First-principles data

ScInN$_{2}$ [R3m, rhombohedral], -1% biaxial strain in the (0001) plane / DFT-r2SCAN / V/N: 15 Å3/atom
WFe$_{2}$Ni [P4/mmm, tetragonal], at 7.5 GPa / EAM (force field) (remark: doubtful: it relaxed to a cell whose proportions differ from the given one's by over 8%) / minimum optical phonon frequency ω$_{min}$ at the Γ point (imaginary modes negative): 120.2 cm^-1
Cu$_{2}$TlAlS$_{4}$ [I-4, tetragonal] / DFT-HSE06 / direction-averaged hole mass m$_{h}$ (harmonic mean): 0.421 m0
1T-TaSe$_{2}$, +1.6% uniaxial strain along [11-20], other dimensions held / LDA (VWN) / density of states N(E) averaged over approximately E$_{F}$ ± 0.2 eV: 0.565 states/eV per atom / avg. Fermi velocity v$_{F}$: 4.856 10⁵ m/s